DFT results

A substitutional O impurity at the N site complexed with a substitutional Ge impurity at the Ga site (ON–GeGa) in alpha-gallium(III) nitride (q = 0, point group Cs) was studied in RPBE at r2SCAN's lattice, where its mean separation of the defect's oxygen atom from 3 neighbouring gallium atoms equals 1.897 Å.